Calculated properties

At the TASK on r2SCAN geometries level, AlAs (F-43m) with C on 3.12% of the Al sites (6.8×10²⁰ cm⁻³) (periodic array of neutral dopants, at the undoped r2SCAN lattice, no spin-orbit coupling) (remark: not checked against measurements) shows a C contribution to the conduction band minimum of 6.5 % and a spin splitting at the bottom of the conduction band (E_minority − E_majority) of 0.062 eV.